Computed values

Task: estimate the r2SCAN+U+rVV10 result for NiFe$_{2}$I$_{6}$Br$_{2}$ (P-3, trigonal).
Answer: volume 37.2 Å³/atom

Task: estimate the r2SCAN result for CrMnFe$_{2}$N (P4/mmm, tetragonal).
Answer: volume 11.5 Å³/atom

Q: What does r2SCAN+rVV10 give for BaPtBi$_{2}$ (Cmcm, orthorhombic)?
A: The volume is 30.5 Å³/atom.

Q: What does r2SCAN give for Sr$_{3}$Au$_{3}$Zn$_{8}$ (C2/m, monoclinic)?
A: The volume is 20.1 Å³/atom.